Compound; Space group; System; Theory; Remark; Result
adsorbate-free Cu(111); -; "C atom (in C2H6N; bonded to 3 H and N; one of 2 alike) of the adsorbed product of the step SiMe3* → SiMe2* + Me* (earlier: SiMe3(NMe2) dissociates at its bond to NMe2), at a coverage of 1.14/nm²"; RPBE ΔSCF on r2SCAN+rVV10 geometries; "not checked against measurements; the product may have lower forms"; core-level C 1s binding-energy shift (relative to C bonded to 3 H and N in gaseous SiMe3(NMe2), after adding the adsorbate-free surface's work function) -1.41 eV
rutile tin dioxide; #136; gallium at the tin position, charge +1, spin 1, about C2v symmetry, nucleus: O with 2 Sn at 2.19 Å and 1 Ga at 2.21 Å, with the most spin, mean of 2 alike; PBEsol on HSE06 geometries; not a gapped ground state in this method; "isotropic ¹⁷O hyperfine coupling a -10.3 MHz; axial ¹⁷O hyperfine coupling b (A∥ = a + 2b) -40.5 MHz; quadrupole coupling eQVzz/h of ¹⁷O -5.34 MHz; net spin on the atom (in its Voronoi cell) 0.566 electrons"
gaseous YCl3(C2H4); -; -; PBE0-D3(BJ); -; "Y-Cl distance (centre to ligand) 2.447 Å; Y-C distance (centre to ligand) 2.846 Å; intrinsic atomic orbital charge on the central Y 1.21 e; Bader charge on the central Y 2.12 e"
polar orthorhombic Hf₀.₅Zr₀.₅O₂ (space group 29) with cation-site Mn at 3.12% and compensating O vacancies on 1.56% of the O sublattice; -; stress-free, Zr₁₆Hf₁₅MnO₆₃ SQS supercell, one configuration; HSE06 on r2SCAN+rVV10 geometries; not checked against measurements; calculated band gap (counting any defect levels) 3.6 eV
a-InGaZnO (In:Ga:Zn = 1:4:1); -; "In atom (neighbours O at 2.05, 2.11, 2.15, 2.19 and 2.20 Å; nearest metal Ga at 2.81 Å; 2.18 Å from the defect) at an O vacancy (charge +1; the missing O was bonded to 1 In and 2 Ga; nearest metals Ga at 1.7 Å, In at 2.2 Å, Ga at 2.7 Å, In at 3.4 Å and Ga at 3.4 Å)"; DFT-r2SCAN; "not checked against measurements; a learned potential made the glass; this method's Ga and In couplings were 30 to 70% too small in two measured radicals; the isotropic part lacks core polarization; this form is never the stable one in HSE06"; "isotropic ¹¹⁵In hyperfine coupling 626 MHz; principal ¹¹⁵In hyperfine value (smallest in size) 601 MHz; principal ¹¹⁵In hyperfine value (middle in size) 606 MHz; principal ¹¹⁵In hyperfine value (largest in size) 673 MHz"
the gas-phase reaction SiCl3N(C(CH3)(NCH3))(CH3) → SiCl3NHCH3 + CH3NCCH2; -; -; ωB97M-V//PBE0-D3(BJ); not checked against measurements; reaction enthalpy at 298 K 154.7 kJ/mol
the aqueous half-reaction [Co(C3H4N2)(H2O)5]³⁺ + e⁻ ⇌ [Co(C3H4N2)(H2O)5]²⁺; -; ligand, in any protonation state: imidazole; LC-ωPBE-D3(BJ)/SMD//B3LYP-D4 with no outer waters and a literature proton hydration energy; "the same calculation in ωB97M-V/SMD missed its lab check; the method's mean absolute error on like measurements is 0.44 V; a ligand is largely a radical, so the oxidation state is only formal; a species may have a lower form"; standard reduction potential vs SHE 2.18 V
an adlayer of acac on Ir(211); -; 1.82 nm² cell, acac: acetylacetonate; rev-vdW-DF2; "not checked against measurements; lies above a mixture of thinner and denser layers in rev-vdW-DF2"; mean formation energy per adsorbate (3.3 per nm², against CH4(g), H2O(g) and H2(g)) 4.22 eV
Ru(0001) with 6.0 Cl per nm² on its terrace; -; etch step *RuO2 + *Cl → RuO2Cl(g) (the Ru is an adatom, and takes Cl from the terrace), 1.01 nm² cell; r2SCAN+rVV10; the open-shell product is less sure; zero-point correction to the reaction energy (to the separated products) -0.03 eV
CF2 adsorbed on Co(0001); -; -; rev-vdW-DF2; -; "net Bader charge on the adsorbate -0.49 e; work function change on adsorption (one adsorbate per 0.85 nm²) 0.25 eV; highest harmonic wavenumber of the adsorbate 969 cm-1"
2H-molybdenum diselenide; -; chromium at the molybdenum position; r2SCAN+rVV10 with HSE06 band edges; "a lower state may be missing; this method missed its lab check"; highest stable charge 0.00 e
amorphous In-Zn-O with In:Zn = 5:1; -; O atom (bonded to 3 In and 1 Zn at 1.99 to 2.23 Å), defect-free, melt-quenched sample 2; LAK on r2SCAN geometries; "such values missed their lab check; a learned potential made the glass"; quadrupole coupling C_Q of ¹⁷O 2.37 MHz
wurtzite InN; P63mc; vanadium (V, which isn't a vacancy) on In's site; DD-RSH-CAM + a hydrogenic model with r2SCAN's band mass; "an unsure finite-size correction; less sure for a partly filled d or f shell; this method missed its lab check"; "transition level above valence band (+2/+1) 0.66 eV; transition level below conduction band (+2/+1) 0.02 eV; transition level above valence band (+1/0) 0.68 eV; transition level below conduction band (+1/0) 0.00 eV"
the reaction AlCl2I* → AlCl2* + I* on Al/Ir-terminated IrAl(110); -; -; RPBE//rev-vdW-DF2; this method puts whole depositions too far uphill; reaction energy (each species adsorbed separately) -0.32 eV
unsupported 8-cation-layer (011) slab cleaved from ferroelectric o-ZrO₂ (Pca21); -; polar axis: c, substitution: 3 O → 2 N, substitutions per face per cell: 1, cell area: 38 Å²; r2SCAN+rVV10; "not checked against measurements; it may have no barrier to the lower form; only metastable"; spacing between cation layers 7 and 8 (counted from the polarization's positive face) 1.656 Å
the reaction Mo(CH2CHCH2)Cp(CO)2* → MoCp(CO)2* + CH2CHCH2* on Mo(110) precovered with 1.7 (Cp) per nm²; -; 1.75 nm² cell; harmonic transition-state theory on RPBE//rev-vdW-DF2; "no saddle, as the path falls straight to the products; may be too fast, as any rise to the separated fragments isn't counted"; log10 of the reaction probability per collision from the gas (300 °C, if the layer doesn't block it) 0.0
amorphous Si₃N₄, surface groups: 4.3 NH₂/nm² + 4.3 NH/nm²; -; "reaction Ru(C6H6)(chd) → Ru(C6H6)* + chd (Ru(C6H6)(chd) = (benzene)(1,3-cyclohexadiene)ruthenium) at a full inhibitor layer of acetylacetone (enol) (bound by Hacac + NH2* → C5H7O2* + NH3; 3.4 per nm²), 1.16 nm² supercell, gas pressure 10 Pa"; transition-state theory on rev-vdW-DF2//r2SCAN+rVV10; "not checked against measurements; a structure isn't fully relaxed; from a constrained structure, not a true saddle; its edge-sharing tetrahedra may be unusually reactive; one patch of a glass that a learned potential made; other bonds change too; the final products' energy is unknown; the slab has a lower form; with estimated vibrations"; "log10 of the net rate per site in s⁻¹, ignoring competing reactions (150 °C) -82.3; log10 of the net rate per site in s⁻¹, ignoring competing reactions (250 °C) -66.7; log10 of the net rate per site in s⁻¹, ignoring competing reactions (350 °C) -56.1"
a-SiO₂ with a surface OH coverage of 4.1 per nm²; -; "reaction Ru(tmm)(CO)3 → Ru(tmm)(CO)2* + CO (Ru(tmm)(CO)3 = tricarbonyl(trimethylenemethane)ruthenium) at a full inhibitor layer of butylphosphonic acid (bound by BuPO3H2 + OH* → PC4H10O3* + H2O; 3.4 per nm²), 1.45 nm² supercell, gas pressure 10 Pa"; transition-state theory on rev-vdW-DF2//r2SCAN+rVV10; "not checked against measurements; from a constrained structure, not a true saddle; one patch of a glass that a learned potential made; the final products' energy is unknown; the slab has a lower form; with estimated vibrations"; "log10 of the net rate per site in s⁻¹, ignoring competing reactions (150 °C) -42.2; log10 of the net rate per site in s⁻¹, ignoring competing reactions (250 °C) -34.5; log10 of the net rate per site in s⁻¹, ignoring competing reactions (350 °C) -29.2"
SiCl4 adsorbed on diamond(111), with one H on each top C atom; -; coverage 1.14 per nm², intact; CCSD(T)-corrected RPA+rSE//r2SCAN+rVV10; "not checked against measurements; the cluster correction is less sure than usual"; adsorption energy (negative if bound) -0.31 eV
Pd_4 adsorbed on a 2D h-BN monolayer; -; most stable flat-lying geometry; r2SCAN+rVV10; -; "shortest Pd-Pd distance within the cluster 2.55 Å; shortest distance to a surface B atom 2.22 Å; net Bader charge on the cluster 0.09 e; net Hirshfeld spin moment on the cluster 2.0 μB; adhesion energy against the free cluster frozen in this shape (positive if bound) 1.47 eV"
Ni adatom on Al/Ni-terminated D513 Ni2Al3(01-11); -; bulk-terminated, minimum-surface-energy termination; RPBE + transition-state theory with r2SCAN vibrations; "the same calculation in r2SCAN missed its lab check on pure metals' adatoms; a lower form of the defect may exist; this ideal face wouldn't be stable in equilibrium"; "log10 of the defect's own diffusion coefficient in cm²/s at 300 °C (along [100]) -11.1; log10 of the surface mass-transport diffusivity δD in cm³/s at 100 °C (along [100], stoichiometric crystal) -38.4; log10 of the surface mass-transport diffusivity δD in cm³/s at 300 °C (along [100], stoichiometric crystal) -28.4; log10 of the surface mass-transport diffusivity δD in cm³/s at 400 °C (along [100], stoichiometric crystal) -25.7"
an isolated pair of neutral Lu and Os atoms; -; lowest electronic state found, relative to the separate atoms; scalar-relativistic LDA; "not checked against measurements; lacks spin-orbit coupling, which matters here"; "interaction energy (1.1 Å apart) 150.5 eV; interaction energy (1.2 Å apart) 88.48 eV; interaction energy (1.3 Å apart) 50.87 eV; interaction energy (1.4 Å apart) 27.83 eV; interaction energy (1.5 Å apart) 13.79 eV; interaction energy (1.6 Å apart) 5.387 eV"
pristine CoSi₂(111) terminated by a complete Si–Co–Si triple layer; -; "C atom (bonded to 3 H and Pt; 6.3 Å above the adsorbate-free surface's top heavy atom) of intact adsorbed Pt(MeCp)Me3, at a coverage of 0.91/nm²"; RPBE ΔSCF on r2SCAN+rVV10 geometries; "its lab check passed, but had no case like this; a charge-transfer final state, so the main line may lie higher"; core-level C 1s binding energy (from the Fermi level, calibrated to one measured line) 284.21 eV
reaction Ti(N(CH3)2)2Cl2* → Ti(CH3NCH2)(N(CH3)2)Cl2* + H* on Si-terminated C54-TiSi2(111); -; -; RPBE//rev-vdW-DF2; the barrier may be too low, as DFT didn't follow the whole path; energy of the transition state relative to the gas-phase reactant 1.51 eV